Computed values

The reaction O-H* + AlEt3 → O-AlEt2* + C2H6 (AlEt3 = triethylaluminium) on amorphous SiO2 with 4.1 OH per 100 Å² of surface (supercell area 1.45 nm², p_gas = 10 Pa) was studied in transition-state theory on optB88-vdW//r²SCAN+rVV10 (remark: not checked against measurements; one patch of a glass that a learned potential made; the slab has a lower form), where its log10[k_des(product) (s⁻¹)] at 250 °C equals 12.7.